Computed values

Task: estimate the SevenNet-0 (machine-learned potential) result for Cu2 Ru3 Ti2 W1 [P4mm] (with the lattice vectors of Ta₂Ti₂WRu₃).
Answer: elastic constant C44 31.83 GPa, Poisson's ratio (Hill average) 0.399, longitudinal speed of sound in a polycrystal 4.191 km/s, transverse speed of sound in a polycrystal 1.722 km/s and elastic Debye temperature 231.1 K

Task: estimate the MACE-MPA-0 (machine-learned potential) result for Co3 Mn1 [P4/mmm].
Answer: elastic constant C44 134.3 GPa and Poisson's ratio (Hill average) 0.328

Task: estimate the MACE-MPA-0 (machine-learned potential) result for Mo1 Nb1 W5 [Cm].
Answer: elastic constant C44 154.1 GPa, Poisson's ratio (Hill average) 0.325, longitudinal speed of sound in a polycrystal 5.690 km/s, transverse speed of sound in a polycrystal 2.898 km/s and elastic Debye temperature 381.5 K

Task: estimate the PET-OMat-S (machine-learned potential) result for Br6 Ce1 Cs2 [P3̄m1] (with the lattice vectors of Cs₂CeCl₆).
Answer: elastic constant C44 5.92 GPa, Poisson's ratio (Hill average) 0.324, longitudinal speed of sound in a polycrystal 2.586 km/s, transverse speed of sound in a polycrystal 1.319 km/s and elastic Debye temperature 133.9 K

Q: What does MACE-MPA-0 (machine-learned potential) give for Cl2 I1 Li1 [P6₃/mmc]?
A: The elastic constant C44 is 6.76 GPa, the Poisson's ratio (Hill average) is 0.326, the longitudinal speed of sound in a polycrystal is 3.541 km/s, the transverse speed of sound in a polycrystal is 1.798 km/s and the elastic Debye temperature is 198.6 K.

Q: What does MACE-MPA-0 (machine-learned potential) give for Ba2 In2 O1 P2 [I4/mmm]?
A: The elastic constant C44 is 20.00 GPa, the Poisson's ratio (Hill average) is 0.303, the longitudinal speed of sound in a polycrystal is 3.989 km/s, the transverse speed of sound in a polycrystal is 2.121 km/s and the elastic Debye temperature is 238.2 K.

Task: estimate the MACE-MPA-0 (machine-learned potential) result for Mo1 N2 Ti1 [R3̄m].
Answer: elastic constant C44 142.0 GPa, Poisson's ratio (Hill average) 0.320, longitudinal speed of sound in a polycrystal 7.730 km/s, transverse speed of sound in a polycrystal 3.980 km/s and elastic Debye temperature 617.8 K

Q: What does CHGNet 0.3.0 (machine-learned potential) give for Ga1 Ni1 O6 Si2 [R3]?
A: The elastic constant C44 is 95.21 GPa, the Poisson's ratio (Hill average) is 0.301, the longitudinal speed of sound in a polycrystal is 8.137 km/s, the transverse speed of sound in a polycrystal is 4.343 km/s and the elastic Debye temperature is 699.3 K.

In experiments on HgS (cinnabar, P3121), the longitudinal speed of sound is 2.4 km/s and the transverse speed of sound is 1.27 km/s. In experiments on HgS (phase not stated), the Debye temperature is 152 K (calorimetric, extrapolated to 0 K).
Q: What does SOGGA give for wurtzite mercuric sulfide?
A: The elastic constant C44 is 13.06 GPa, the Poisson's ratio (Hill average) is 0.384, the longitudinal speed of sound in a polycrystal is 3.280 km/s, the transverse speed of sound in a polycrystal is 1.423 km/s and the elastic Debye temperature is 163.2 K.

Task: estimate the rigid-ion Morse (force field) result for Al1 Fe1 O3 [R3̄c].
Answer: elastic constant C44 97.36 GPa, Poisson's ratio (Hill average) 0.288, longitudinal speed of sound in a polycrystal 8.556 km/s, transverse speed of sound in a polycrystal 4.672 km/s and elastic Debye temperature 735.1 K

Q: What does PET-OMat-S (machine-learned potential) give for Fe1 Li2 Ni9 [P4/mmm]?
A: The elastic constant C44 is 113.2 GPa, the Poisson's ratio (Hill average) is 0.295, the longitudinal speed of sound in a polycrystal is 5.654 km/s, the transverse speed of sound in a polycrystal is 3.046 km/s and the elastic Debye temperature is 457.6 K.

Task: estimate the PET-OMat-S (machine-learned potential) result for C8 Ge7 Nb1 [P3m1].
Answer: elastic constant C44 78.58 GPa, Poisson's ratio (Hill average) 0.227, longitudinal speed of sound in a polycrystal 7.301 km/s, transverse speed of sound in a polycrystal 4.338 km/s and elastic Debye temperature 616.1 K

Task: estimate the PET-OMat-S (machine-learned potential) result for K4 P2 Pd1 [R3̄m].
Answer: elastic constant C44 5.57 GPa, Poisson's ratio (Hill average) 0.299, longitudinal speed of sound in a polycrystal 3.541 km/s, transverse speed of sound in a polycrystal 1.896 km/s and elastic Debye temperature 193.1 K

Task: estimate the PET-OMat-S (machine-learned potential) result for B1 N4 P1 Si1 [R3].
Answer: elastic constant C44 43.96 GPa, Poisson's ratio (Hill average) 0.301, longitudinal speed of sound in a polycrystal 11.51 km/s, transverse speed of sound in a polycrystal 6.143 km/s and elastic Debye temperature 893.8 K

Experiment gives Cu (Fm-3m) a C44 of 75.7 GPa (fcc), a Poisson's ratio of 0.33 (polycrystal, cast), a longitudinal speed of sound of 4700 m/s, or 4.7 km/s (mean value), a transverse speed of sound of 2.26 km/s (polycrystal, 293 K) and a Debye temperature of 315 K (3-layer polytype, calorimetric, Debye curve fitted where Cm = half of 3R).
Q: What does PBEsol give for copper (Cu)?
A: The elastic constant C44 is 92.31 GPa, the Poisson's ratio (Hill average) is 0.341, the longitudinal speed of sound in a polycrystal is 5.126 km/s, the transverse speed of sound in a polycrystal is 2.516 km/s and the elastic Debye temperature is 374.5 K.

Task: estimate the SevenNet-0 (machine-learned potential) result for Ta1 Zr5 [P6̄2m].
Answer: elastic constant C44 14.41 GPa, Poisson's ratio (Hill average) 0.457, longitudinal speed of sound in a polycrystal 3.855 km/s, transverse speed of sound in a polycrystal 1.089 km/s and elastic Debye temperature 131.0 K

Q: What does PET-OMAD-S (machine-learned potential) give for Ca2 In1 [P6̄2m] (with the lattice vectors of Sr₂In)?
A: The elastic constant C44 is 14.45 GPa, the Poisson's ratio (Hill average) is 0.217, the longitudinal speed of sound in a polycrystal is 3.003 km/s, the transverse speed of sound in a polycrystal is 1.806 km/s and the elastic Debye temperature is 175.8 K.

Q: What does PET-OMat-S (machine-learned potential) give for Pd2Pt3Ni2 [I4mm]?
A: The elastic constant C44 is 76.21 GPa, the Poisson's ratio (Hill average) is 0.368, the longitudinal speed of sound in a polycrystal is 4.303 km/s, the transverse speed of sound in a polycrystal is 1.966 km/s and the elastic Debye temperature is 272.6 K.

Task: estimate the PET-MAD-S 1.6 (machine-learned potential) result for Bi2 Nb6 Zn1 [P6̄2m] (with the lattice vectors of Zr₆ZnBi₂).
Answer: elastic constant C44 33.61 GPa, Poisson's ratio (Hill average) 0.316, longitudinal speed of sound in a polycrystal 3.181 km/s, transverse speed of sound in a polycrystal 1.649 km/s and elastic Debye temperature 193.6 K

Task: estimate the MACE-MPA-0 (machine-learned potential) result for Cs1 O2 Yb1 [R3̄m] (remark: doubtful: it relaxed to a cell whose proportions differ from the given one's by over 8%).
Answer: elastic constant C44 17.01 GPa, Poisson's ratio (Hill average) 0.305, longitudinal speed of sound in a polycrystal 3.432 km/s, transverse speed of sound in a polycrystal 1.818 km/s and elastic Debye temperature 225.5 K

Q: What does r²SCAN give for Ga5 In1 P1 Sb5 [P3m1]?
A: The elastic constant C44 is 29.36 GPa, the Poisson's ratio (Hill average) is 0.250, the Vickers hardness (empirical estimate) is 4.857 GPa, the longitudinal speed of sound in a polycrystal is 4.241 km/s, the transverse speed of sound in a polycrystal is 2.447 km/s and the elastic Debye temperature is 265.1 K.

Q: What does MACE-MPA-0 (machine-learned potential) give for Cu2 Nb1 [I4/mmm] (with the lattice vectors of MoCu₂)?
A: The elastic constant C44 is 104.7 GPa, the Poisson's ratio (Hill average) is 0.380, the longitudinal speed of sound in a polycrystal is 5.160 km/s, the transverse speed of sound in a polycrystal is 2.267 km/s and the elastic Debye temperature is 321.5 K.

Q: What does PET-MAD-S 1.6 (machine-learned potential) give for H1 In1 Na1 P1 [P6₃mc]?
A: The elastic constant C44 is 18.38 GPa, the Poisson's ratio (Hill average) is 0.219, the longitudinal speed of sound in a polycrystal is 4.216 km/s, the transverse speed of sound in a polycrystal is 2.528 km/s and the elastic Debye temperature is 306.2 K.

Task: estimate the PET-OMat-S (machine-learned potential) result for Co1 In1 O6 Sr1 [P3̄1c].
Answer: elastic constant C44 34.46 GPa, Poisson's ratio (Hill average) 0.320, longitudinal speed of sound in a polycrystal 5.005 km/s, transverse speed of sound in a polycrystal 2.575 km/s and elastic Debye temperature 352.4 K